crystal & space group & system & theory & result \\
\hline
monoclinic Cu$_{2}$LuLaO$_{5}$ & Cm & uniaxial strain ε = +2.4% along [010] & MACE-MPA-0 (machine-learned potential) & volume 13.2 Å³ per atom \\
hexagonal NbInCN & P$\bar{6}$m2 & - & vdW-DF3-opt2 & calculated band gap 0.00 eV \\
Ca3PtPd8 & R-3m & - & PET-OMAD-S (machine-learned potential) & lowest optical phonon at the zone centre (negative if imaginary) 61.95 cm⁻¹ \\
rhombohedral Sn$_{2}$Hf$_{2}$C$_{3}$O & R$\bar{3}$m & pressurized to 15 GPa & vdW-DF-cx & density of states within about 0.2 eV of the Fermi level 0.313 states/eV per atom \\
tetragonal HgPbS$_{2}$ & P4/mmm & - & DFT-r2SCAN & density of states within about 0.2 eV of the Fermi level 0.205 states/eV per atom; mean Fermi velocity 7.226 10⁵ m/s \\
MgInH5 & Immm & - & SevenNet-l3i5 (machine-learned potential) & formation energy 0.21 eV per atom \\
orthorhombic ZnPd$_{3}$ & Cmmm & in the unit cell of Pd$_{3}$Au & TM & calculated band gap 0.00 eV \\
orthorhombic W$_{5}$NbTa$_{2}$ & Cmmm & - & PET-OMAD-S (machine-learned potential) & transverse speed of sound in a polycrystal 2.168 km/s; elastic Debye temperature 286.1 K \\